Computed values

1. SrCuBi (space group P4/nmm, no. 129): DFT (LDA) shear modulus (Hill average) 26.11 GPa, Young's modulus (Hill average) 67.18 GPa, elastic constant C11 95.31 GPa, elastic constant C12 29.00 GPa, elastic constant C13 34.87 GPa, elastic constant C33 83.98 GPa